Task: estimate the r2SCAN result for an O atom (bonded to 4 In; to 3 In without the defect; 3.69 Å from the defect) at an O vacancy (charge 0; the missing O was bonded to 3 In; nearest metals In at 1.8 Å, In at 2.3 Å, In at 2.3 Å, Ga at 3.6 Å and Zn at 3.6 Å) in low-density a-InGaZnO4 (ρ = 5.53 g/cm³) (remark: not checked against measurements; a learned potential made the glass; with the core hole its sign may differ).
Answer: initial-state O 1s binding-energy shift (relative to its element's mean in the defect-free film) -0.41 eV and initial-state O 1s binding-energy shift (relative to the same atom without the defect) 0.28 eV

Q: What does RPBE//r²SCAN+rVV10 give for the reaction Si* + F* + HNMe2(g) → Si(NMe2)* + HF(g) at a top Si atom (originally bonded to 3 O and 1 F) on amorphous SiO2 with 4.1 F per nm² (1.45 nm² cell) (remark: not checked against measurements; a state may be metastable; one patch of a glass that a learned potential made)?
A: The reaction energy of the ligand's uptake is 0.91 eV.